DFT results

the gas-phase dissociative ionization e⁻ + Ti(vinyl)(OMe)3 → Ti(OMe)3⁺ + C2H3 + 2 e⁻ was studied in PBE0-D3(BJ)//ωB97X-D3(BJ) (remark: not checked against measurements), where its thermochemical reaction threshold ΔE(0 K) equals 9.31 eV.

Within r²SCAN-D4//ωB97X-D3(BJ), the gas-phase ion-pair formation e⁻ + AlMe3(OH2) → AlMe3⁻ + H2O⁺ + e⁻ (remark: not checked against measurements) is found to have a thermochemical reaction threshold ΔE(0 K) of 12.99 eV.

the gas-phase DEA pathway from RhF(NH<sub>2</sub>) to the fragment anion NH<sub>2</sub>⁻ and its neutral counterpart RhF was studied in CCSD(T)//ωB97X-D3(BJ) (remark: not checked against measurements; a ground state's spin is unsure), where its thermochemical reaction threshold ΔE(0 K) equals 2.14 eV.

Within B2GP-PLYP-D3(BJ)//ωB97X-D3(BJ), the gas-phase dissociative ionization e⁻ + SiMe3(vinyl) → SiMe2(vinyl) + CH3⁺ + 2 e⁻ (remark: not checked against measurements) is found to have a thermochemical reaction threshold ΔE(0 K) of 13.56 eV.

Within ωB97M-V//ωB97X-D3(BJ), the gas-phase dissociative ionization e⁻ + GaMe2(NCO) → GaMe(NCO) + CH3⁺ + 2 e⁻ (remark: not checked against measurements) is found to have a thermochemical reaction threshold ΔE(0 K) of 12.96 eV.

Within r²SCAN-D4//ωB97X-D3(BJ), the dissociation of an isolated WSF<sub>3</sub> molecule into WF<sub>3</sub> and S⁻ upon capture of a free electron (remark: not checked against measurements; a ground state's spin is unsure) is found to have a thermochemical reaction threshold ΔE(0 K) of 3.14 eV.

dissociative electron attachment to gas-phase TaO yielding O⁻ and Ta was studied in PBE0-D3(BJ)//ωB97X-D3(BJ) (remark: not checked against measurements; includes a large, rough spin-orbit shift; an atom's spin-orbit lowering may be too small), where its thermochemical reaction threshold ΔE(0 K) equals 6.39 eV.

the gas-phase dissociative ionization e⁻ + MeCHO → CH2CHO⁺ (rearranged) + H + 2 e⁻ (parent molecule: acetaldehyde) was studied in ωB97M-V//ωB97X-D3(BJ), where its thermochemical reaction threshold ΔE(0 K) equals 13.07 eV.

Within B2GP-PLYP-D3(BJ)//ωB97X-D3(BJ), the dissociation of an isolated SiH<sub>2</sub>Cl molecule into SiHCl and H⁻ upon capture of a free electron (remark: not checked against measurements) is found to have a thermochemical reaction threshold ΔE(0 K) of 2.00 eV.

the gas-phase dissociative ionization e⁻ + VMe → V⁺ + CH3 + 2 e⁻ was studied in B2GP-PLYP-D3(BJ)//ωB97X-D3(BJ) (remark: not checked against measurements), where its thermochemical reaction threshold ΔE(0 K) equals 8.77 eV.

Within r²SCAN-D4//ωB97X-D3(BJ), the gas-phase dissociative ionization e⁻ + HfCl(OMe)3 → Hf(OMe)3⁺ + Cl + 2 e⁻ (remark: not checked against measurements) is found to have a thermochemical reaction threshold ΔE(0 K) of 11.37 eV.

the gas-phase dissociative electron attachment e⁻ + Ga(GeH3)Cl2 → GaCl2⁻ + GeH3 was studied in CCSD(T)//ωB97X-D3(BJ) (remark: not checked against measurements), where its thermochemical reaction threshold ΔE(0 K) equals -0.21 eV.

Within B2GP-PLYP-D3(BJ)//ωB97X-D3(BJ), the gas-phase dissociative ionization e⁻ + Sn(acac)2 → Sn(acac) + acac⁺ (rearranged) + 2 e⁻ (acac: acetylacetonato) (remark: not checked against measurements) is found to have a thermochemical reaction threshold ΔE(0 K) of 12.05 eV.

the gas-phase dissociative electron attachment e⁻ + HfCl2(OtBu) → HfCl(OtBu)⁻ + Cl was studied in B2GP-PLYP-D3(BJ)//ωB97X-D3(BJ) (remark: not checked against measurements), where its thermochemical reaction threshold ΔE(0 K) equals 4.42 eV.

the gas-phase ion-pair dissociation e⁻ + Ru(O)H → RuO⁺ + H⁻ + e⁻ was studied in CCSD(T)//ωB97X-D3(BJ) (remark: not checked against measurements; some of this molecule's thresholds have a large triples correction; a ground state's spin is unsure; spin-contaminated), where its thermochemical reaction threshold ΔE(0 K) equals 10.58 eV.

the gas-phase dissociative ionization e⁻ + TaCl4(OMe) → TaCl3(OMe)⁺ + Cl + 2 e⁻ was studied in PBE0-D3(BJ)//ωB97X-D3(BJ) (remark: not checked against measurements), where its thermochemical reaction threshold ΔE(0 K) equals 10.30 eV.

the gas-phase dissociative ionization e⁻ + (COF)2 → OCFCO⁺ + F + 2 e⁻ (parent molecule: oxalyl fluoride) was studied in B2GP-PLYP-D3(BJ)//ωB97X-D3(BJ) (remark: this method's mean absolute error is over its lab check's limit), where its thermochemical reaction threshold ΔE(0 K) equals 13.60 eV.

the gas-phase dissociative ionization e⁻ + SiCl3(NHMe) → SiCl2(NHMe) + Cl⁺ + 2 e⁻ was studied in PBE0-D3(BJ)//ωB97X-D3(BJ) (remark: not checked against measurements), where its thermochemical reaction threshold ΔE(0 K) equals 17.61 eV.

polar dissociation of C<sub>2</sub>Cl<sub>4</sub>(g) to CCl<sub>2</sub>⁺ + CCl<sub>2</sub>⁻ by electron collision (parent molecule: tetrachloroethylene) was studied in ωB97M-V//ωB97X-D3(BJ) (remark: not checked against measurements), where its thermochemical reaction threshold ΔE(0 K) equals 12.48 eV.

Within B2GP-PLYP-D3(BJ)//ωB97X-D3(BJ), the gas-phase ion-pair formation e⁻ + Ir(CO)2(NO) → Ir(CO)2⁻ + NO⁺ + e⁻ (remark: not checked against measurements) is found to have a thermochemical reaction threshold ΔE(0 K) of 9.25 eV.

the gas-phase ion-pair dissociation e⁻ + SnFBr<sub>2</sub> → SnFBr⁺ + Br⁻ + e⁻ was studied in CCSD(T)//ωB97X-D3(BJ) (remark: not checked against measurements), where its thermochemical reaction threshold ΔE(0 K) equals 8.11 eV.

the gas-phase ion-pair formation e⁻ + 2-C5F8 → CF3CF2CCCF2⁺ + F⁻ + e⁻ (parent molecule: octafluoro-2-pentyne) was studied in ωB97M-V//ωB97X-D3(BJ) (remark: not checked against measurements), where its thermochemical reaction threshold ΔE(0 K) equals 10.10 eV.

the gas-phase dissociative electron attachment e⁻ + TaCl4(OEt) → TaCl4 + OEt⁻ was studied in B2GP-PLYP-D3(BJ)//ωB97X-D3(BJ) (remark: not checked against measurements), where its thermochemical reaction threshold ΔE(0 K) equals 2.68 eV.

the gas-phase dissociative electron attachment e⁻ + Te(tBu) → Te + tBu⁻ was studied in CCSD(T)//ωB97X-D3(BJ) (remark: not checked against measurements), where its thermochemical reaction threshold ΔE(0 K) equals 2.01 eV.